Within r2SCAN, Hf2Ni2Sn (P42/mnm) is found to have a theoretical band gap of 0.0 eV.

Ir₂LaAs₂ (P4/nmm) was studied in r2SCAN, where its theoretical band gap equals 0.0 eV.

CsCuMoSe4 (I-4) was studied in HSEsol, where its theoretical band gap equals 1.7 eV.

Within PBE, Al₂KS₂I₃ (P1̄) is found to have a theoretical band gap of 3.7 eV.